{"formula": "a bilayer of WSiGeN4 (N-Si-N-W-N-Ge-N from the bottom) in AbBcBbA AbBcBbA stacking", "case": "sites lettered from the bottom, anions in capitals", "xc": "HSE06-D3(BJ) on r2SCAN+rVV10 geometries", "remark": "not checked against measurements; sensitive to the layer spacing, which this method didn't relax", "E_rel vs. AbBcBbA BcCaCcB stacking [meV per unit cell]": 95.05}
{"formula": "acid hydrolysis of the Si–O bond in the SiO2 cluster model SiF3-OSi(OH)3 by aqueous H3O⁺", "case": "6 further explicit waters, etchant at 1 mol/L, associative path", "xc": "ωB97M-V/C-PCM//B3LYP-D4", "remark": "this method missed its lab check; the change with temperature is unreliable; probably too high, as the hydronium must stay beside the bond", "lg(k/s⁻¹) per bond from Eyring theory at 80 °C and c(etchant) = 1 mol/L": 2.2, "lg(k/s⁻¹) per bond from Eyring theory at 160 °C and c(etchant) = 1 mol/L": 2.1}
{"formula": "fluorinated rutile GeO2(110), with 5.6 terminal F and 5.6 bridging F per nm²", "case": "recoil ejection of F from the surface, kick along the outward normal to the F atom, which has 1 F-Ge bond to the surface and is outermost, 1.07 nm² cell at 0 K", "xc": "HSE06 on r2SCAN geometries", "remark": "not checked against measurements", "unrelaxed removal energy of neutral F (all atoms fixed) [eV]": 4.81}
{"formula": "zinc blende indium phosphide", "case": "Sn–Cd defect pair (SnIn–CdIn), in its lowest form at each charge", "xc": "HSE06", "change in defect formation energy at -1.5% volumetric strain under hydrostatic deformation, charge state 0 [meV]": -1, "change in defect formation energy at +1.5% volumetric strain under hydrostatic deformation, charge state 0 [meV]": 0, "strain-induced change in formation energy of the defect in charge state 0, most favourable orientation, (001) biaxial strain of -2% [meV]": -6, "strain-induced change in formation energy of the defect in charge state 0, most favourable orientation, (001) biaxial strain of +2% [meV]": -8, "strain-induced shift in formation energy for the lowest-energy defect orientation, uniaxial stress along [110], -1% strain, q = 0 [meV]": -1, "strain-induced shift in formation energy for the lowest-energy defect orientation, uniaxial stress along [110], +1% strain, q = 0 [meV]": -2}
{"formula": "Si/Ti-terminated C54-TiSi2(131) slab with H in a subsurface interstitial position", "case": "axes a < b < c, the most weakly bound atom of an adsorbed layer of 9.5 H atoms/nm² (7 per cell), with the others left on the surface, most stable site up to 2.15 Å deep", "xc": "rev-vdW-DF2", "vertical offset of H above the highest atoms of the clean substrate [Å]": -1.16, "shortest H–Si distance [Å]": 1.74, "shortest H–Ti distance [Å]": 1.86, "minimum separation between this H and the remaining H adatoms [Å]": 2.99, "Bader charge on H [e]": -0.56}
{"formula": "perovskite-type CaTiO3 in which strontium replaces 1 of the calcium atoms and zirconium replaces 1 of the titanium atoms in 8 formula units", "case": "one quasi-random cell, stress-free, space group P1, pseudocubic axes a ≤ b ≤ c", "xc": "LDA", "remark": "not checked against measurements", "length of lattice vector a [Å]": 3.795, "b lattice parameter [Å]": 3.807, "c [Å]": 3.813, "V_cell/Z [Å3]": 55.08}
{"formula": "polar Pca2₁ phase of ZrO2 with 6.25 cat.% Sc and H on 3.12% of anion sites", "case": "stress-free, one quasi-random Zr30Sc2O62H2 cell", "xc": "LDA", "remark": "not checked against measurements", "⟨ε∞⟩": 5.50}
{"formula": "clean Co(0001) surface", "case": "Cl atom (bonded to 3 Co of the surface) of the adsorbed product of the step TiCl4 → TiCl3* + Cl*, coverage 1.19 per nm²", "xc": "r2SCAN ΔSCF on r2SCAN+rVV10 geometries", "remark": "its lab check passed, but had no case like this; the product may have lower forms", "EB(Cl 2p3/2) (EF = 0, calibrated to one experimental line) [eV]": 198.63}
{"formula": "gas-phase ligand exchange between Hf(CH3)3F and Al(CH3)3 to form Hf(CH3)4 and Al(CH3)2F", "xc": "collision-limit rate theory on PBE0-D3(BJ)//ωB97X-D3(BJ)", "remark": "not checked against measurements; no saddle was found, and the real rate may be far lower", "log10 of an upper limit on the rate constant (cm³ molecule⁻¹ s⁻¹) at 100 °C in the high-pressure limit": -15.3, "log10 of an upper limit on the rate constant (cm³ molecule⁻¹ s⁻¹) at 200 °C in the high-pressure limit": -14.1, "log10 of an upper limit on the rate constant (cm³ molecule⁻¹ s⁻¹) at 300 °C in the high-pressure limit": -13.2, "log10 of an upper limit on the rate constant (cm³ molecule⁻¹ s⁻¹) at 400 °C in the high-pressure limit": -12.6}
{"formula": "(2×1)-reconstructed Ge(100) surface with each dimer capped by one OH and one H and all OH on the same side of the row", "case": "band of the Ge-O stretch of OH bonded to Ge (2 modes per cell) at the reacting site after the step O-H* + Hf(NEtMe)4 → O-Hf(NEtMe)3* + HNEtMe, 1.3 nm² cell", "xc": "r2SCAN+rVV10", "remark": "not checked against measurements; the product may have lower forms", "infrared band strength per cell for out-of-plane polarisation [km/mol]": 25}
{"formula": "atomic F on the stepped Ir(211) surface", "case": "1.4 F atoms/nm², most stable site", "xc": "r2SCAN+rVV10 on rescaled rev-vdW-DF2 geometries", "remark": "the same calculation in rev-vdW-DF2 missed its lab check on pure metals", "E_ads(F) with μ_F = E(HF, g) − ½ E(H2, g), negative if exothermic [eV]": -0.58}
{"formula": "ZnTe (F-43m) at 6.25% Al occupancy of the Zn site (1.1×10²¹ Al atoms per cm³)", "case": "periodic array of neutral dopants, at the undoped r2SCAN+rVV10 lattice, no spin-orbit coupling", "xc": "HSE06 on r2SCAN geometries", "remark": "this method missed its lab check; the sampled k-points may miss some valleys", "absorption-edge upshift ΔE (undoped host + jellium, same electron concentration n) [eV]": 0.785, "conductivity effective mass of the undoped host with an equal electron concentration in jellium [m₀]": 0.275, "Drude plasma frequency of the pristine host with the same electron concentration and a uniform compensating background [eV]": 2.36}
{"formula": "orthorhombic Hf0.5Zr0.5O2 MIM structure (W(001) electrodes, O excess of 6.0 atoms/nm²)", "case": "W atom (bonded to 12 W at 2.61 to 3.30 Å; 3.4 Å from the defect's centre; 1.5 Å into the electrode from the electrode's outer plane that the polarization points towards) at Al on W's site (0.6 Å outside the electrode's outer plane that the polarization points towards) in a stack", "xc": "PBEsol ΔSCF on r2SCAN geometries", "remark": "atoms' shifts narrowly missed their lab check; one small model of the interface; the stack has a lower, rebuilt form", "W 4f7/2 core-electron binding energy (CEBE) from the Fermi level, with one-line calibration to experiment [eV]": 30.97, "W 4f binding energy shift with respect to the average peak position within the electrode without the defect [eV]": -0.08, "ΔE_init(W 4f) relative to the mean binding energy inside the electrode of the defect-free cell [eV]": -0.05, "total minus initial-state W 4f core-level shift, both measured from the mean line inside the electrode in the defect-free model [eV]": -0.03}
{"formula": "adlayer of OH on Al-terminated D023-ZrAl3(110)", "case": "1.47 nm² cell", "xc": "r2SCAN+rVV10//rev-vdW-DF2", "remark": "not checked against measurements; the surface itself rearranges; at best metastable in rev-vdW-DF2; may be far too high, as forms that rebuild the surface were set aside", "average formation energy per adsorbate at a coverage of 19.0 nm⁻², relative to gas-phase H2O and H2 [eV]": -1.37}
{"formula": "inward diffusion of F at the Co/Si-terminated CoSi2(110) surface", "case": "the most weakly bound atom of an adsorbed layer of 4.9 F atoms/nm² (4 per cell), with the others left on the surface, from its most stable site on the surface to that up to 2.15 Å deep", "xc": "rev-vdW-DF2", "remark": "not checked against measurements", "zero-point-exclusive overall barrier height [eV]": 4.02, "zero-point energy correction to the barrier [eV]": -0.02, "kinetic prefactor (300 °C) [s⁻¹]": 2.4e+12}
{"formula": "WO3(001) (monoclinic phase, bare surface)", "case": "etch step F2(g) → F (on 1 O) + F (on 1 W) (F2 breaking its F-F bond), 1.08 nm² cell", "xc": "ωB97M-V//r2SCAN+rVV10", "remark": "not checked against measurements", "reactant adsorption energy before reaction (negative means binding) [eV]": -0.19, "ΔE from the separated reactants to the product [eV]": -1.30}
{"formula": "amorphous Ga2O3", "case": "O atom (bonded to 3 Ga; 3.48 Å from the defect) at an O vacancy (charge 0; the missing O was bonded to 3 Ga; nearest metals Ga at 1.4 Å, Ga at 1.5 Å, Ga at 2.8 Å, Ga at 3.2 Å and Ga at 3.3 Å)", "xc": "r2SCAN", "remark": "not checked against measurements; a learned potential made the glass; with the core hole its sign may differ", "initial-state oxygen 1s core-electron binding energy minus its mean value in the film without defects [eV]": 0.10, "defect-induced initial-state shift in the O 1s binding energy of the same atom [eV]": -0.06}
{"formula": "HfF4(100) surface", "case": "reaction Hf(OiPr)3* + F* + iPrOH(g) → Hf(OiPr)4* + HF(g) at a top Hf atom (originally bonded to 6 F), 1.52 nm² cell", "xc": "HSE06-D3(BJ)//r2SCAN+rVV10", "remark": "not checked against measurements; a state may be metastable", "reaction energy of ligand uptake [eV]": 0.18}
{"formula": "amorphous In-Ga-Zn oxide (In:Ga:Zn = 1:3:6)", "case": "Zn atom (bonded to 3 O and 1 H; to 4 O without the defect; 1.97 Å from the defect) at an O vacancy holding one H (charge -1; as H on metal; the missing O was bonded to 1 Ga and 3 Zn; nearest metals Ga at 1.8 Å, Zn at 2.0 Å, Zn at 2.0 Å, Zn at 2.6 Å and In at 3.3 Å)", "xc": "HSE06 on r2SCAN geometries", "remark": "such values missed their lab check; a learned potential made the glass; it may ionize in a larger cell; metals trap two of the electrons, and in HSE06 such forms are almost never as stable as charge +1", "⁶⁷Zn C_Q [MHz]": 47.9}
{"formula": "bixbyite indium oxide", "case": "Zn–N defect pair (ZnIn–NO), charge +4, C1 symmetry, local vibrational mode: the highest of 4 found about its light atoms", "xc": "HSE06 at r2SCAN's lattice", "remark": "its lab check passed, but had no case like this; the defect has a further local mode, which wasn't calculated", "ω_harm [cm^-1]": 1469}
{"formula": "Nb4N3", "sg": "I4/mmm", "case": "dissolved Cd, rich limits set by the pure elements or spontaneous vacancies, ignoring other compounds", "xc": "optB86b-vdW on r2SCAN geometries", "remark": "not checked against measurements", "equilibrium Ea for interstitial diffusion from the ground-state site, Nb-rich [eV]": 6.50, "equilibrium Ea for interstitial diffusion from the ground-state site, N-rich [eV]": 8.51}
{"formula": "amorphous 1:1:4 indium-gallium-zinc oxide", "case": "Ga atom (with a share of the trapped electrons; neighbours O at 1.86, 1.88 and 2.05 Å; nearest metal Zn at 2.41 Å; 2.38 Å from the defect) at an O vacancy holding one H (charge -1; as H on metal; the missing O was bonded to 2 Ga and 2 Zn; nearest metals Zn at 1.3 Å, Ga at 1.9 Å, Ga at 2.4 Å, Zn at 2.5 Å and Zn at 2.9 Å)", "xc": "HSE06 ΔSCF on r2SCAN geometries", "remark": "not checked against measurements; a learned potential made the glass; metals trap two of the electrons, and in HSE06 such forms are almost never as stable as charge +1; without the cell's charged background, about 0.2 eV higher per unit of positive charge", "Ga 2p core-level shift (CLS) from the mean Ga binding energy in the pristine film [eV]": -0.47}
{"formula": "cubic scandium oxide", "case": "substitutional Mg impurity at the Sc site (MgSc), on the Sc site with 6 O neighbours at a mean 2.12 Å, net spin 1 μB at charge 0 and 0 μB at charge -1, in a metastable form at charge -1", "xc": "HISS", "remark": "the same atoms are lower as another defect; the carrier changes its orbital on the way; from an extrapolated curve; such barriers missed their lab check, and real ones can be far lower", "classical activation energy for hole capture at charge -1, from the CC diagram [eV]": 0.00}
{"formula": "AlP", "sg": "F-43m", "case": "in shear on (111) along [-1-12], other stresses relaxed", "xc": "r2SCAN", "remark": "this method missed its lab check; in r2SCAN an instability sets in before the peak", "ideal shear strength (first maximum of the true stress) [GPa]": 15.5, "normalized ideal shear strength τ_max/G": 0.370}